First-principles data

## (11-20)-oriented CuPt-ordered In0.5Ga0.5Sb surface, 8.9 Å film
PBE+D4 results
remark: doubtful: it includes the strain energy of another functional's geometry
surface energy: 0.55 J/m²

## (11-20)-oriented AlGaNP surface (No. 156), 7.0 Å film
PET-OMat-S+D3(BJ) (machine-learned potential) results
surface energy: 0.70 J/m²

## FePdNi2 (I4/mmm), (100) surface, 5.4 Å film
MACE-MPA-0 (machine-learned potential) results
surface energy: 2.01 J/m²

## orthorhombic BaF2 (Pnma), (010) surface, 8.2 Å film
PET-MAD-S 1.6 (machine-learned potential) results
surface energy: 0.58 J/m²
experiment: BaF2 (phase not stated): surface energy 0.28 J/m² (78 K)

## (100)-oriented monoclinic cobalt monogermanide surface, 5.7 Å film
DFT (PBEsol) results
surface energy: 2.04 J/m²

## (10-10)-oriented α-aluminium trifluoride surface, 7.1 Å film
DFT (PBE) results
remark: doubtful: it includes the strain energy of another functional's geometry
surface energy: 0.85 J/m²

## LaB12 (Fm-3m), (001) surface, 7.6 Å film
PBE+rVV10L results
remark: doubtful: it includes the strain energy of another functional's geometry
surface energy: 3.58 J/m²

## (110)-oriented PtSn4-type Sn4Ir surface, 11.3 Å film
PET-OMat-S (machine-learned potential) results
surface energy: 0.67 J/m²

## Ga2AlAs3 (Cmc21), (010) surface, 10.4 Å film
DFT (LDA) results
remark: doubtful: it includes the strain energy of another functional's geometry
surface energy: 0.69 J/m²

## (010)-oriented Co2Pd4Si3 surface (No. 38), 20.6 Å film
SevenNet-0 (machine-learned potential) results
surface energy: 1.65 J/m²

## (110)-oriented elemental silicon-II surface, 16.9 Å film
WC results
remark: doubtful: it includes the strain energy of another functional's geometry
surface energy: 1.31 J/m²
experiment: Si (Fd-3m): surface energy 1.81 J/m² (single crystal, (110) face, double cantilever beam)

## (010)-oriented NbTa2N3 surface (No. 38), 4.4 Å film
DFT (PBEsol) results
surface energy: 3.43 J/m²